We ran DD-r2SCAN on a vacancy of O next to a vacancy of O in α-quartz SiO2 (P3221) (net spin 1 μB at charge +3 and 0 μB at charge +2, in a metastable form at charge +2) (remark: one charge is never the lowest (negative U); an unsure charge correction; one vibration describes it poorly; such values missed their lab check) and found that its Huang Rhys factor (charge +3, from the geometry of charge +2) is 32, its effective phonon energy (charge +3, along the +3/+2 configuration coordinate) is 57 meV, its Huang Rhys factor (charge +2, from the geometry of charge +3) is 95, its effective phonon energy (charge +2, along the +3/+2 configuration coordinate) is 27 meV, its emission width at 0 K (electron capture at charge +3) is 0.53 eV and its emission width at 0 K (hole capture at charge +2) is 0.55 eV.